{"formula": "CuAl2CrTi2S8", "sg": "Cm", "xc": "DFT (r2SCAN)", "rms displacement along one axis at 298 K (Cu) [Å]": 0.096, "rms displacement along one axis at 298 K (Al) [Å]": 0.085, "rms displacement along one axis at 298 K (Cr) [Å]": 0.078, "rms displacement along one axis at 298 K (Ti) [Å]": 0.084, "rms displacement along one axis at 298 K (S) [Å]": 0.081}
{"formula": "Sr6CaZr(BO3)6", "sg": "R-3", "xc": "DFT (r2SCAN)", "rms displacement along one axis at 298 K (Sr) [Å]": 0.092, "rms displacement along one axis at 298 K (Ca) [Å]": 0.083, "rms displacement along one axis at 298 K (Zr) [Å]": 0.068, "rms displacement along one axis at 298 K (B) [Å]": 0.082, "rms displacement along one axis at 298 K (O) [Å]": 0.101}